We ran r2SCAN+rVV10 on Zn3PCl3 (Pm, no. 6) and found that its atomic volume is 24 Å3/atom.
When PuAgNa2I6 (R3, no. 146) is calculated with r2SCAN+U, the atomic volume is 38 Å3/atom.
When Cs2AgCl7 (I4/mmm) is calculated with r2SCAN+rVV10, the energy above the hull (EAH) is 12 meV per atom, the cohesive energy is 2.64 eV/atom and the ρ_calc is 3.46 g cm⁻³.
When La2AgZn2 (P4/mbm) is calculated with r2SCAN meta-GGA, the small-sphere absorption in water over the 400–700 nm range is 24 μm²/μm³ and the small-sphere absorption in water over the 700–1350 nm range is 3.8 μm²/μm³.
We ran r2SCAN+rVV10 shifted to the HSE06 gap on ScKGeBr6 (P-31c, no. 163) and found that its long-wavelength refractive index is 1.98, its high-frequency dielectric constant is 3.93, its n(589 nm) is 2.07, its long-wavelength birefringence is 0.086, its refractive-index anisotropy at 589 nm is 0.120 and its Abbe coefficient is 15.
We ran r2SCAN meta-GGA on Hf3TiC4 (Cmmm) and found that its EFG Vzz (Ti) is -0.43 ×10²¹ V/m², its (Vxx − Vyy)/Vzz at the Ti site is 0.86, its absolute value of the nuclear quadrupole coupling constant of titanium is 2.59 MHz and its highest ν_NQR(Ti) is 0.510 MHz.
When C3H10Cl2N2O4 (P-1, no. 2) is calculated with HSE06 hybrid DFT, the computed Eg^dir is 7.62 eV and the computed band gap in the presence of spin-orbit coupling is 7.55 eV.
When Ba2CePaP4 (P2/m) is calculated with r2SCAN+rVV10, the computed band gap in the presence of spin-orbit coupling is 0.00 eV.
When NaLaBe2H8 (P-3) is calculated with r2SCAN meta-GGA, the EFG Vzz (Na) is -1.24 ×10²¹ V/m², the (Vxx − Vyy)/Vzz at the Na site is 0.00, the absolute value of the nuclear quadrupole coupling constant of sodium is 3.11 MHz, the highest ν_NQR(Na) is 1.56 MHz, the EFG Vzz (La) is -8.82 ×10²¹ V/m² and the (Vxx − Vyy)/Vzz at the La site is 0.00.
When Cs2InVI6 (C2/m) is calculated with r2SCAN+U+rVV10, the mean Cs Bader volume is 42.7 Å^3, the mean In Bader volume is 26.0 Å^3, the mean V Bader volume is 12.0 Å^3 and the mean I Bader volume is 50.1 Å^3.
We ran r2SCAN meta-GGA on ZnPtRhZr (I-4m2, no. 119) and found that its bulk modulus B is 192 GPa.
We ran r2SCAN+U on ZnCrP2O7 (P21/c) and found that its number of electrons in occupied 3d states per Zn atom is 9.9, its zinc 3d band centre (filled states only, valence band top at zero) is -6.56 eV, its number of electrons in occupied 3d states per Cr atom is 4.4, its chromium 3d band centre (filled states only, valence band top at zero) is -1.60 eV, its number of electrons in occupied 3p states per P atom is 1.0 and its phosphorus 3p band centre (filled states only, valence band top at zero) is -7.81 eV.
We ran r2SCAN meta-GGA on GaFe6Ge (P4/mmm, no. 123) and found that its bulk resistivity times mean free path along the axis where the product is largest is 13.6 ×10⁻¹⁶ Ω m² and its degree of spin polarization of the current is 62 %.
We ran r2SCAN+rVV10 on Pt3NiO8 (R-3m, no. 166) and found that its shear modulus of elasticity is 50.8 GPa, its elastic modulus is 128 GPa, its Poisson's ratio is 0.26, its ρ_calc is 9.43 g cm⁻³, its K is 55.2 GPa and its AU is 9.1.
We ran r2SCAN meta-GGA on LiEuB3S6 (Cc) and found that its VBM offset between the two spin channels is 2.41 eV and its fully spin-polarised energy range at the bottom of the conduction band is 0.09 eV.
We ran r2SCAN+rVV10 on PuPa2K3Se6 (C2/m, no. 12) and found that its net magnetization is 0.0 μB per atom.